formula & symmetry & functional & result \\
\hline
ZnAlSbTe & I2$_1$2$_1$2$_1$, #24 & r²SCAN+rVV10 & computed E$_g$ 1.53 eV \\
Y$_3$ScO$_6$ & Ia-3, #206 & HSE06 & computed E$_g$ 5.40 eV \\
Ba$_2$Sr$_2$BiNi$_8$V$_7$O$_{32}$ & P1, #1 & r²SCAN+U & net spin moment 0.00 μB per atom \\
GaSnSbO6 & Pnc2 & r2SCAN & lowest energy change on exchanging the positions of two dissimilar atoms 0.25 eV \\
Ag11ScRuO4(PO4)3 & P1, triclinic & r2SCAN & maximum magnetic moment on an individual atom 1.56 Bohr magnetons; saturation magnetisation μ_0M_s 0.00 T; energy change from FM to the most stable non-FM ordering -3 meV per magnetic atom \\
Zn$_{12}$InHfTi$_4$O$_7$N$_{11}$ & Pc, #7 & r2SCAN & net spin moment 0.00 μB per atom \\
CaLaFeTaO$_6$ & Pc, #7 & r²SCAN+U & density ρ 6.75 g/cm^3; signed distance to the hull of all other phases (positive above) -3 meV atom⁻¹ \\
Ca$_2$Cu$_2$Zn & Immm, #71 & PBEsol & incompressibility 52 GPa \\
CsKCa$_6$Si$_2$As$_2$ & P2/m, #10 & r2SCAN & average volume per atom 33.9 Å³/atom \\
BaTiSiO5 & P21/c & HSE06 & average volume per atom 14.7 Å³/atom \\
Cs$_2$LiAlAs$_2$ & P-4m2, #115 & r²SCAN+rVV10 & average volume per atom 27.7 Å³/atom \\
Sr$_3$RhSn$_3$ & C2/m, #12 & r2SCAN & E$_{form}$ -0.73 eV atom⁻¹ \\
Co$_2$NiPt$_3$ & C2/m, #12 & r2SCAN & shear modulus 101 GPa; elastic modulus 262 GPa \\
ZrZn3Al4 & P4/mmm & r2SCAN & E$_{form}$ -0.19 eV atom⁻¹ \\
Ba$_2$Pt$_2$Al & C2/c, #15 & r2SCAN & E$_{form}$ -0.86 eV atom⁻¹ \\
ThPt$_2$As & Pnma, #62 & r2SCAN & E$_{form}$ -1.02 eV atom⁻¹ \\